{"formula": "(101) surface of α-cristobalite SiO2 with a single-silanol density of 4.9 nm⁻²", "case": "etch step (*NH)(*O)2SiF + HF(g) + NH3(g) → (*NH)(*O)SiF2 + *OH + NH3(g) (HF breaking the Si-O back bond, with NH3 as the proton's relay; NH in place of one of the site's O neighbours), computational cell spanning 1.63 nm² in the surface plane", "xc": "r2SCAN+rVV10", "remark": "a lower adsorbed state, with the proton already passed, may exist", "ZPVE correction to ΔE_coads of the two molecules in the pre-reaction state [eV]": 0.16}